Task: estimate the G0W0 with spin-orbit coupling result for CdS2 (No. 58).
Answer: calculated band gap 1.91 eV

Task: estimate the r2SCAN+U result for Ni10Co5O16 (No. 166).
Answer: overpotential of oxygen evolution 0.62 V, free energy of the step from OH to O 1.85 eV and free energy of adsorbed OH 1.41 eV

Task: estimate the r2SCAN result for a (010) slab of TaRhPt (No. 62).
Answer: work function 4.84 eV

Task: estimate the r2SCAN result for Ir5Al4Si (No. 166).
Answer: energy of formation -0.86 eV per atom

Q: What does r2SCAN+rVV10 give for BaRh5Sb3 (No. 63)?
A: The volume is 20.2 Å³ per atom.

Task: estimate the r2SCAN result for AcTaO4 (No. 88).
Answer: change of the gap with temperature near 300 K at a fixed lattice, with r2SCAN's phonons -1.440 meV/K

Task: estimate the HSE06 result for Cs3BiO3 (No. 217).
Answer: net moment 0.00 μB per atom

Q: What does r2SCAN give for a (0001) slab of Ta5Al2C4N4 (No. 164)?
A: The surface energy is 0.25 J/m².

Q: What does r2SCAN give for Mn20Co59 (No. 82)?
A: The net moment is 2.28 μB per atom.

Task: estimate the r2SCAN result for NaSc6HfTa2C6F6 (C2/m).
Answer: mean surface energy of the equilibrium shape 0.63 J/m², share of the equilibrium shape on its main form of face 64 %, flatness of the equilibrium shape 4.22, elongation of the equilibrium shape 1.01, sphericity of the equilibrium shape 0.62 and formation energy of a 5 nm particle -2.040 eV per atom

Q: What does derived from HSE06, and from the study of self-trapping (r2SCAN, with the carrier's self-interaction removed), with any spin-orbit correction give for Na2HfTeO6 (P21/c)?
A: The calculated band gap, with any spin-orbit shift, less the depth of the self-trapped electron's level is 2.73 eV.

Task: estimate the r2SCAN+rVV10 result for Cu3TaTe4 (No. 42).
Answer: net moment 0.00 μB per atom

Task: estimate the HSE06 result for α-Na2MoO4.
Answer: calculated least direct gap 6.16 eV, calculated band gap with spin-orbit coupling 6.13 eV, density 3.61 g/cm³ and energy above competing phases -107 meV/atom
In the lab, it shows an optical gap of 4.57 eV (absorption edge from [F(R)hv]^2 plot, UV-Vis diffuse reflectance) and a density of 3.5 g/cm³.

Task: estimate the r2SCAN result for beta-NaFeO2-type CdGeN2.
Answer: electronic permittivity by r2SCAN 6.12

Q: What does HSE06 give for PbSiO4 (I41/amd)?
A: The calculated least direct gap is 1.93 eV.

Q: What does r2SCAN+U give for V2Si4O13 (No. 5)?
A: The calculated band gap is 3.93 eV.